- Au5Sn (space group R32, rhombohedral), Li substitutional on Au (LiAu) (next to 10 Au and 2 Sn), 1 of 20 replaced: DFT-PBEsol electronic density of states near the Fermi level (within about 0.4 eV) 0.283 states/eV per atom
- Nb3B4 (space group C2/m), Cd substituting for Nb (7-fold site), 1 in 15: DFT-r2SCAN electronic density of states near the Fermi level (within about 0.4 eV) 0.247 states/eV per atom
- Mo3Si4Ti2 (space group P21/c, monoclinic), In substitutional on Si (InSi) (next to 4 Mo, 1 Si and 4 Ti), 1 of 16 replaced: DFT-HSE06 electronic density of states near the Fermi level (within about 0.4 eV) 0.481 states/eV per atom
- La3Sb5Ti (space group P63/mcm, hexagonal): SG4 electronic density of states near the Fermi level (within about 0.4 eV) 0.407 states/eV per atom
- InNi2Te (space group Pbcm, orthorhombic), neutral Te vacancy (VTe), 32-atom simulation cell: DFT (LDA) electronic density of states near the Fermi level (within about 0.4 eV) 0.611 states/eV per atom
- CuRhV6 (space group Pm-3, cubic): HSE12s electronic density of states near the Fermi level (within about 0.4 eV) 0.757 states/eV per atom
- VPd3 (space group Pm-3m): HSE03 (remark: not the ground state) electronic density of states near the Fermi level (within about 0.4 eV) 0.843 states/eV per atom, spin polarization near the Fermi level 36.64 %, max. atomic spin moment ms 2.163 μ_B
- CrB-type BNi, S substitutional on B (SB), 1 of 12 replaced: PBEsol+U electronic density of states near the Fermi level (within about 0.4 eV) 0.331 states/eV per atom
- BaSi2 (space group P6/mmm), Ni substituting for Si, 1 in 24: mTASK electronic density of states near the Fermi level (within about 0.4 eV) 0.368 states/eV per atom
- NiAs-type IrSn, Ca substitutional on Sn (CaSn), 6.25% Ca substitution: DFT (LDA) electronic density of states near the Fermi level (within about 0.4 eV) 0.453 states/eV per atom
- L12-ordered Fe3Pt, Au substitutional on Pt (AuPt), 1 of 8 replaced: DFT-r2SCAN electronic density of states near the Fermi level (within about 0.4 eV) 0.849 states/eV per atom, spin polarization near the Fermi level -75.04 %, total magnetization of the cell 74.05 μ_B, max. atomic spin moment ms 3.085 μ_B
- Hf2SiZn (space group P-1, triclinic): DFT-r2SCAN electronic density of states near the Fermi level (within about 0.4 eV) 0.509 states/eV per atom
- LaSc2Zn (space group P4/mmm, tetragonal): DFT-r2SCAN electronic density of states near the Fermi level (within about 0.4 eV) 1.139 states/eV per atom
- YbPd3Pt2 (space group Cmmm): LAK electronic density of states near the Fermi level (within about 0.4 eV) 0.697 states/eV per atom
- Fe3Ni5Pt2 (space group P4/mmm, tetragonal), Co substitutional on Ni (CoNi) (site 2 of 3), 20% Co substitution: DFT-r2SCAN electronic density of states near the Fermi level (within about 0.4 eV) 0.892 states/eV per atom, spin polarization near the Fermi level -60.87 %, total magnetization of the cell 13.98 μ_B, max. atomic spin moment ms 3.005 μ_B
- Ba3Mg4Sr (space group P4/mmm, tetragonal), neutral interstitial H (H_i), 32-atom simulation cell: DFT-r2SCAN electronic density of states near the Fermi level (within about 0.4 eV) 0.890 states/eV per atom
- CoFeGe2Sc (space group I-4m2, tetragonal): r2SCAN+rVV10 electronic density of states near the Fermi level (within about 0.4 eV) 0.640 states/eV per atom
- CoCu4Pb2Se8Zn (space group Amm2, orthorhombic): DFT-PBEsol electronic density of states near the Fermi level (within about 0.4 eV) 0.479 states/eV per atom, spin polarization near the Fermi level -0.84 %, max. atomic spin moment ms 1.217 μ_B, mixing energy relative to Cu2CoPbSe4 and Cu2ZnPbSe4 in the I-42m structure -6.112 meV/atom
- Al2AuZr2 (space group C2/m, monoclinic), Pd substitutional on Au (PdAu), 25% Pd substitution: r2SCAN+SOC electronic density of states near the Fermi level (within about 0.4 eV) 0.600 states/eV per atom
- N5Nb4 (space group I4/m, tetragonal), B substitutional on N (BN) (4-fold site), 1 of 20 replaced: r2SCAN+D3(BJ) electronic density of states near the Fermi level (within about 0.4 eV) 0.211 states/eV per atom
- Ag5Hf (space group P4/mmm, tetragonal): DFT (LDA) electronic density of states near the Fermi level (within about 0.4 eV) 0.506 states/eV per atom
- TaTi2 (space group P21/m, monoclinic), Hf substitutional on Ti (HfTi) (site 1 of 8), 1 of 32 replaced: DFT-HSE06 (remark: doubtful: the cell isn't fully relaxed) electronic density of states near the Fermi level (within about 0.4 eV) 0.787 states/eV per atom
- MgY2S3 (space group P-3m1): DFT-HSE06 (remark: doubtful) electronic density of states near the Fermi level (within about 0.4 eV) 0.211 states/eV per atom
- Ni2Pd13 (space group P-1, triclinic), neutral Pd-on-Ni antisite (PdNi), 30-atom simulation cell: optPBE-vdW electronic density of states near the Fermi level (within about 0.4 eV) 1.632 states/eV per atom, spin polarization near the Fermi level -24.40 %, total magnetization of the cell 10.12 μ_B, max. atomic spin moment ms 0.943 μ_B